Computed values

Task: estimate the r2SCAN molecular dynamics result for a primary O recoil in silicon dioxide (SiO2) (α-quartz phase, one run, 22.6 eV primary knock-on atom with 2 bonds to Si, 180 atoms, T = 0 K, initial velocity along [-0.02 0.02 0.01 -1] at 43° to one of its bond vectors, aimed 1.1 Å off the Si atom 1.2 Å ahead).
Answer: kinetic energy of the struck atom (at 27.8 fs) 4.15 eV, kinetic energy of the struck atom (at 41.33 fs) 1.43 eV, kinetic energy of the struck atom (at 64.57 fs) 0.47 eV, kinetic energy of the struck atom (at 93.65 fs) 0.57 eV, kinetic energy of the struck atom (at 141.48 fs) 0.20 eV and kinetic energy of the struck atom (at 208.79 fs) 0.16 eV

Task: estimate the r2SCAN on r2SCAN+rVV10 geometries result for an O atom (bonded to H and O, and to Hf of the surface; donating an H bond to O) of intact adsorbed H2O2 on HfO2(-111) (monoclinic, hydroxylated, 2.3 terminal OH nm⁻² + 2.3 bridging OH nm⁻²) (surface coverage 0.76 nm⁻²).
Answer: Bader charge of O (ground state) -0.74 e

Q: What does ωB97M-V without VV10//ωB97X-D3(BJ) give for gaseous Ni(MeCp)(allyl) (name: (allyl)(methylcyclopentadienyl)nickel) (remark: not checked against measurements)?
A: The mean static electronic polarizability is 19.0 Å³.

Q: What does transition-state theory on rev-vdW-DF2//r2SCAN+rVV10 (no better than guessing on published processes) give for the initial uptake of bis(ethylcyclopentadienyl)ruthenium after the inhibitor butylphosphonic acid (100 Pa; a layer with a one-molecule gap in each cell wherever it stays, which leaves SiOCH with none) on adsorbate-free Mo(110) against model SiOCH (methylated a-SiO2, 2.8 Si-bound CH3 and 1.4 OH per square nanometre) (under 10 Pa of precursor) (remark: this method missed its lab check on sticking probabilities; first steps on ideal surfaces, not a film's selectivity; one patch of a glass that a learned potential made; the limits are for a further step that takes 1 s or no time; the slab may have a lower form; this approach missed its lab check on selectivity; uptake on Mo(110) may be too low; uptake on SiOCH may be too high)?
A: The lower limit of log10 of the uptake rate on Mo(110) over that on SiOCH (150 °C) is -31.5 and the upper limit of log10 of the uptake rate on Mo(110) over that on SiOCH (150 °C) is -28.5.